DFT results

The (0001) surface of BaNi9Al10 (space group P3m1) (no spin) was studied in r2SCAN meta-GGA, where its surface energy σ equals 0.75 J/m².
Within r2SCAN meta-GGA, trigonal Li₂VS₂ (space group P3̄m1, trigonal) is found to have a ΔH_f of -1.36 eV per atom.
Within r2SCAN meta-GGA, hexagonal cobalt monogermanide (space group P6̄2m, hexagonal) is found to have an elastic shear modulus of 100 GPa and a modulus of elasticity in tension of 252 GPa.
Within r2SCAN meta-GGA, rhombohedral Ca₄HfO₆ (space group R3̄c, rhombohedral) is found to have a ΔH_f of -3.29 eV per atom.
Ba2PdH4 (space group P21/m) was studied in r²SCAN+rVV10, where its ΔH_f equals -0.60 eV per atom.
Within r2SCAN meta-GGA, orthorhombic ordered Mg₀.₅Cd₀.₅InAsTe (space group Pmn2₁, orthorhombic) is found to have a ΔH_f of -0.57 eV per atom.
Within r²SCAN+U, monoclinic Cu₃Ta₄O₁₂ (space group C2/m, monoclinic) is found to have an elastic shear modulus of 31 GPa and a modulus of elasticity in tension of 83 GPa.
tetragonal Ti₃Os₅Ge₂ (space group I4/m, tetragonal) was studied in r2SCAN meta-GGA, where its volume per atom equals 14.2 Å^3/atom.
tetragonal TiW₂MnFe₅Al₃ (space group I4̄m2, tetragonal) was studied in r2SCAN meta-GGA, where its B_0 equals 245 GPa.
orthorhombic MnGeO₄ (space group Pnma, orthorhombic) was studied in r²SCAN+rVV10, where its ρ equals 5.57 g/cm3, its energy relative to the most stable decomposition products equals 16 meV atom⁻¹ and its cohesive energy per atom equals 5.13 eV per atom.
Within r2SCAN meta-GGA, a monoclinic LaScW₂N₆(221̄) slab (space group C2/c, monoclinic) is found to have an IP of 5.64 eV.
Within r2SCAN meta-GGA, monoclinic Cs₂₀IrAs₃S₁₆F₈ (space group Cm, monoclinic) is found to have a magnetic moment per atom of 0.00 μB/atom.